DFT results

At the transition-state theory on r2SCAN+rVV10 level, the reaction O-H* + RuO4 → O-RuO3(OH)* at a full inhibitor layer of trimethoxy(propyl)silane (bound by Si(nPr)(OMe)3 + H* → SiC5H13O2* + CH4O; 2.8 per nm²) on amorphous SiO$_2$ surface with an OH density of 4.1 nm⁻² (1.45 nm² supercell, gas pressure 10 Pa) (remark: not checked against measurements; an unconfirmed saddle; one patch of a glass that a learned potential made; the slab has a lower form; with estimated vibrations) shows a log10 of the prefactor of the reaction from the adsorbed state in s⁻¹ (250 °C) of 11.2 and a log10 of the rate constant of the reaction from the adsorbed state in s⁻¹ (250 °C) of -4.8.
According to HSE06 on r2SCAN geometries, an O atom (bonded to 2 In and 2 Zn; 3.62 Å from the defect) at interstitial H (charge -1; as a hydroxyl; nearest metals Zn at 2.4 Å, Zn at 2.6 Å, Ga at 2.7 Å, In at 2.8 Å and In at 2.8 Å) in amorphous InGaZnO_x (In/Ga/Zn molar ratio 4/2/3) (remark: such values missed their lab check; a learned potential made the glass; metals trap two of the electrons, and in HSE06 such forms are almost never as stable as charge +1) has a quadrupole coupling C_Q of ¹⁷O of -2.11 MHz.
According to PBEsol ΔSCF on r2SCAN+rVV10 geometries, a surface Hf atom (bonded to 6 O, and to Cl of the adsorbate; 0.9 Å below the adsorbate-free surface's top heavy atom; one of 2 alike) beside intact adsorbed SiCl4 on clean (-111)-oriented monoclinic HfO$_2$ surface (areal coverage of 0.76 per square nanometer) (remark: its lab check passed, but had no case like this; at best metastable, as a reacted form is lower; less sure for a transition metal in a compound) has a core-level Hf 4f7/2 binding-energy shift (relative to the substrate's own line) of 0.12 eV.
At the r2SCAN+rVV10 level, the reaction N-H* + Ta(NtBu)(NEt2)3 → N-Ta(NtBu)(NEt2)2* + HNEt2 (first ligand exchange) on beta-Si$_3$N$_4$ (0001) surface, 6.0 NH$_2$/nm² + 6.0 NH/nm² (slab model with a 1.50 nm² lateral cell) (remark: this method missed its lab check on barriers; includes a rearrangement after desorption) shows an overall barrier (largest rise from any state to a later one, desorption included) of 1.37 eV.
According to DFT (r2SCAN), cobalt silicide (CoSi$_2$) (Fm-3m, #225) (fluorite-type structure, in uniaxial strain normal to (110), lateral lattice held) has a longitudinal modulus (at small strain) of 319 GPa.
At the r2SCAN+rVV10 level, pseudomorphic Ti on single-layer WSe$_2$ (remark: this method missed its lab check on wetting) shows an energy per atom to add monolayer 1 from the unstrained bulk metal (negative if it wets) of 1.56 eV, an energy per atom to add monolayer 2 from the unstrained bulk metal of -0.07 eV, an energy per atom to add monolayer 3 from the unstrained bulk metal of 0.30 eV, a change in surface energy from the first monolayer, against the bulk metal of 2.65 J/m² and a binding energy per atom of the first monolayer against free atoms (positive if bound) of 3.32 eV.
According to DD-r2SCAN, the H$_{\mathrm{i}}$-B$_{\mathrm{Mg}}$ complex in magnesium oxide (MgO) (Fm-3m, #225) (lowest formation energy configuration for each q) (remark: not checked against measurements) has a relaxation volume (charge +2, Fermi level at the valence band top) of 6.4 Å³, a relaxation volume (charge +2, Fermi level at the conduction band bottom) of 27.1 Å³, a slope of the formation energy with tensile biaxial strain in the (001) plane (charge +2, Fermi level at the valence band top, minimum over orientations) of -125 meV/%, a slope of the formation energy with tensile biaxial strain in the (001) plane (charge +2, Fermi level at the valence band top, maximum over orientations) of -89 meV/%, a slope of the formation energy with tensile strain under uniaxial stress along [110] (charge +2, Fermi level at the valence band top, minimum over orientations) of -86 meV/% and a slope of the formation energy with tensile strain under uniaxial stress along [110] (charge +2, Fermi level at the valence band top, maximum over orientations) of 3 meV/%.
At the HSE06 on r2SCAN+rVV10 geometries level, polar orthorhombic HfO$_2$ with Ti substituting for 6.25% of the cations (polar-phase (001) in-plane lattice, ε$_∥$ = -3%, this phase in its lowest-energy epitaxial orientation, single quasirandom Hf$_{30}$Ti$_2$O$_{64}$ supercell) (remark: not checked against measurements) shows a highest filled level relative to the polar Pca21 film's (aligned at the anions) of -0.10 eV and a lowest empty level relative to the polar Pca21 film's (aligned at the anions) of -0.11 eV.
At the transition-state theory on r2SCAN+rVV10 level, MoCl5 adsorbed on a full inhibitor layer of 1-hexyne (bound by BuCCH → C6H9* + ½ H2; 5.6 per nm²) on bare TiN(100) (1.78 nm² cell) (remark: not checked against measurements; it binds more strongly between the inhibitors; the adsorbed precursor is ionized, so this holds only at about one per cell; with estimated vibrations) shows a Arrhenius activation energy of molecular desorption (400 °C) of 1.09 eV, a log10 of the prefactor of molecular desorption in s⁻¹ (400 °C) of 16.8, a log10 of the rate constant of molecular desorption in s⁻¹ (250 °C) of 6.3, a log10 of the rate constant of molecular desorption in s⁻¹ (400 °C) of 8.7 and a log10 of the rate constant of molecular desorption in s⁻¹ (550 °C) of 10.2.
According to DFT (r2SCAN), the MnP-type NiSi (011) twin boundary with B in place of Si (1.51 solute atoms/nm²) (remark: not checked against measurements) has a segregation energy from the same sort of site in bulk NiSi (negative if bound) (most stable site) of -0.19 eV.
At the ωB97M-V/C-PCM//B3LYP-D4 with no outer waters level, the aqueous equilibrium [Al(C2O4)2(H2O)2]⁻ + C2O4²⁻ ⇌ [Al(C2O4)3]³⁻ + 2 H2O (ligand, in any protonation state: oxalate) (remark: the same calculation in ωB97M-V/SMD missed its lab check) shows a log10 of the binding constant at 25 °C of 21.3.
According to RPBE-D3(0) on r2SCAN+rVV10 geometries, atomic krypton (one atom) on free-standing perfect graphene (remark: r2SCAN+rVV10 missed its lab check on the few such cases measured) has an adsorption energy (in its physisorption well, negative if bound) of -0.112 eV.
At the harmonic transition-state theory on RPBE//rev-vdW-DF2 level, the reaction CH3OH* → CH3O* + H* on Mo(111) shows a log10 of the forward rate constant in s⁻¹ (200 °C) of 9.2, a log10 of the forward rate constant in s⁻¹ (300 °C) of 9.9, a log10 of the forward rate constant in s⁻¹ (400 °C) of 10.4, a log10 of the backward rate constant in s⁻¹ (300 °C, per site at unit coverages) of 1.0 and a log10 of the reaction probability per collision from the gas (300 °C) of -3.0.
According to r2SCAN with HSE06 band edges, Sb$_{\mathrm{Ga}}$ in zinc blende GaP has a transition level above valence band (+2/+1) of 0.92 eV, a transition level below conduction band (+2/+1) of 1.34 eV, a transition level above valence band (+1/0) of 1.36 eV, a transition level below conduction band (+1/0) of 0.90 eV, a transition level above valence band (0/-1) of 2.14 eV and a transition level below conduction band (0/-1) of 0.12 eV.
According to PBEsol + Boltzmann transport with a constant relaxation time, 6H-CaAlSi (r2SCAN-optimized geometry) (remark: the same calculation in r2SCAN missed its lab check on Hall coefficients for a constant mean free path; the mean Hall coefficient's sign depends on the scattering that is assumed; so anisotropic that a polycrystal's value can lie far from the mean) has an ordinary weak-field Hall coefficient at 295 K (negative if electron-like) (field along a) of 1.70 ×10⁻¹⁰ m³/C, an ordinary weak-field Hall coefficient at 295 K (negative if electron-like) (field along c) of -1.05 ×10⁻¹⁰ m³/C and an ordinary weak-field Hall coefficient at 295 K (negative if electron-like) (averaged over directions) of 0.781 ×10⁻¹⁰ m³/C.
According to r2SCAN+rVV10//rev-vdW-DF2, the reaction CH3NH2* → CH3NH* + H* on Al/Co-terminated CoAl(110) (remark: not checked against measurements; the slab's lower magnetic state isn't used) has a reaction energy (each species adsorbed separately) of -0.42 eV.
At the r2SCAN with HSE06 band edges level, C$_{\mathrm{O}}$ in β-Ga$_2$O$_3$ (at the 4i position with 3 Ga nearest neighbours at 1.87 Å on average) (remark: a further charge may be stable) shows a highest stable charge of 4 e and a lowest stable charge of -1 e.
At the r2SCAN on r2SCAN+rVV10 geometries level, a C atom (bonded to 3 H, and to Ru of the surface) of intact adsorbed AlMe3 on 0.25 ML O(hcp)/Ru(0001)-(2×2) (areal coverage of 0.99 per square nanometer) (remark: partly dissociated, with a bond stretched by over 18%; at best metastable, as a reacted form is lower) shows a Bader charge of C (ground state) of -0.41 e, a Bader charge of C (with the core hole, counting its charge) of -1.20 e and an adsorbate's gain of Bader electrons with the core hole (which overstates the charge transfer) of 0.62.
At the HSE06 on r2SCAN+rVV10 geometries level, an m-Hf$_{0.5}$Zr$_{0.5}$O$_2$ (100) slab in vacuum (P21/c, 6 cation layers) (alternating Hf/Zr layers, coverage of 2 HCl per 27 Å² surface cell on each side) (remark: not checked against measurements) shows a surface energy (mean of both faces, relative to the crystal and free HCl at 0 K) of -0.1 J/m2, an energy relative to the bulk monoclinic (P21/c) phase and free HCl at 0 K of -23.7 meV per cation and an energy change from the bare film (per HCl taken up, negative if favorable) of -1.539 eV.
At the HSE06 on r2SCAN geometries level, an O atom (bonded to 2 In and 2 Ga; 3.28 Å from the defect) at an O vacancy (charge +2; the missing O was bonded to 1 In, 1 Ga and 2 Zn; nearest metals Zn at 1.9 Å, Ga at 2.1 Å, Zn at 2.5 Å, In at 3.0 Å and Ga at 3.1 Å) in amorphous-phase InGaZnO$_4$ (remark: such values missed their lab check; a learned potential made the glass; the sign means little, as η is near 1) shows a quadrupole coupling C_Q of ¹⁷O of 3.31 MHz.
At the transition-state theory on HSE06-D3(BJ)//r2SCAN+rVV10 level, the reaction AsH3 → AsH2* + H* (with the H going to the surface's N or O, opening one of the surface's Si-N bonds) on amorphous Si$_2$N$_2$O (1.7 NH$_2$/nm², 3.4 OH/nm², 3.4 NH/nm²) (1.18 nm² supercell, gas pressure 10 Pa) (remark: r2SCAN+rVV10 missed its lab check on sticking probabilities; its edge-sharing tetrahedra may be unusually reactive; one patch of a glass that a learned potential made; the slab has a lower form) shows a Arrhenius activation energy of the reaction from the adsorbed state (250 °C) of 1.80 eV, a log10 of the rate constant of the reaction from the adsorbed state in s⁻¹ (250 °C) of -5.9, a log10 of the reverse rate constant in s⁻¹ (250 °C) of -2.8 and a log10 of the forward rate per site in s⁻¹, ignoring the reverse reaction (250 °C) of -13.5.
At the DFT-PBEsol level, the band of the bend of CH bonded to two C and Hf (the 6th highest in wavenumber of 6 such; 3 modes per cell) at the reacting site after the step Si-H* + HfCp(NMe2)3 → Si-Hf(C5H5)(NMe2)2* + HNMe2 on Si(100)-(2×1), with one H on each dimer atom (1.2 nm² cell) (remark: not checked against measurements; the product may have lower forms; rough, from few k-points) shows an infrared intensity (per cell, summed over both in-plane directions) of 150 km/mol.
According to ωB97X-D3(BJ), gaseous Zr(NHMe)4 (name: tetrakis(methylamido)zirconium) has a zero-point energy of 5.825 eV.
According to PBE0-D3(BJ)//ωB97X-D3(BJ), the gas-phase ion-pair formation e⁻ + CH3OO → OCH3⁺ (rearranged) + O⁻ + e⁻ (parent molecule: methylperoxyl radical) (remark: not checked against measurements) has a thermochemical threshold energy at 0 K of 8.60 eV.